Computed values

r2SCAN, of the electrons alone, at long wavelengths predicts that RhSbTe (Pca2_1) has a refractive index of 4.770 and a birefringence of 0.016.

DFT-HSE06 gives Li5BiO5 (P-1) a net magnetic moment of 0.00 μB per atom.

DFT-PBE predicts that roaldite (tetrairon mononitride) has a lowest plasma frequency of any direction of 3.75 eV, a highest plasma frequency of any direction of 3.75 eV, a root-mean-square Fermi velocity of 2.69 10⁵ m/s, a resistivity times mean free path of 11.0 10⁻¹⁶ Ω m², a resistivity times mean free path, along the best axis of 11.0 10⁻¹⁶ Ω m² and a resistivity times mean free path, along the worst axis of 11.0 10⁻¹⁶ Ω m².

DFT-r2SCAN gives W2Mn2Al11 (P-1) a net magnetic moment of 0.00 μB per atom.

r2SCAN, of the electrons alone, at long wavelengths gives LiCd2BrCl4 (R3m) a birefringence of 0.144 and a refractive index of 1.776.

r2SCAN+rVV10 predicts that CaTe3 (Im-3m) has a least plasma energy over polarisations of 7.46 eV, a share of sunlight that a flat surface absorbs of 14 %, a plasmonic quality −ε1/ε2 at 633 nm of 10.52, a reflectance at 633 nm of 95 %, a transmittance of daylight through a film 10 nm thick of 79 % and a contrast of the reflectance between polarisations at 633 nm of 0 points.

phonons alone in r2SCAN, at 300 K predicts that MgCu2Si2 (I4/mmm) has a mean free path of electrons at 300 K in r2SCAN of 12.0 nm.

r2SCAN with independent particles and r2SCAN's gap, where absorption reaches 1 per μm gives NaBaPdH3 (P63/mmc) (remark: by direct transitions alone, 0.51 eV above the indirect gap) a photon energy at which absorption reaches 1 per μm of 2.35 eV.

a calculation of effective masses (r2SCAN on HSE06's structure, without spin-orbit coupling) predicts that GaAlO3 (R3m) has a hole mass in the lightest direction of 0.48 mₑ, a hole mass in the heaviest direction of 3.47 mₑ, a holes' distance to the next band at their edge of 0.98 eV, an electrons' least distance to the next band, among the states near their edge of 3.74 eV and a holes' least distance to the next band, among the states near their edge of 0.69 eV.

r2SCAN+rVV10 with independent particles and HSE06's gap, at long wavelengths gives SnNbCl7 (Cm) a long-wave birefringence by independent particles of 0.071 and a long-wave refractive index by independent particles of 2.12.

r2SCAN+rVV10 predicts that BeScI (P-3m1) has a calculated band gap of 0.00 eV.

r2SCAN, of the electrons alone, at long wavelengths gives La3SbO7 (Cmcm) a refractive index of 2.045 and a birefringence of 0.036.

DFT-r2SCAN gives Pt2TlBi3 (Pm) a net magnetic moment of 0.00 μB per atom.

r2SCAN+rVV10 with independent particles and HSE06's gap, where absorption reaches 1 per μm gives Rb2CdF4 (I4/mmm) (gap: HSE06, wavelength: 589, thickness: 500) (remark: by direct transitions alone, 1.27 eV above the indirect gap) a photon energy at which absorption reaches 1 per μm of 7.18 eV.

DFT-PBEsol gives Co3Cu2Be2Al2 (I4/mmm) a resistivity at 300 K of a square wire 8 nm wide of 18.6 μΩ cm and a product of density and phonon-limited resistivity at 300 K of 33.1 μΩ cm g/cm³.

the learned potential PET-MAD, at its own relaxed structure and not DFT's predicts that BiSiF6 (C2/m) has a volume, as a learned potential alone relaxes it of 13.79 Å³ per atom, a formation energy, as a learned potential alone relaxes it of -2.906 eV per atom and an energy above rivals, as a learned potential alone relaxes it of 76 meV per atom.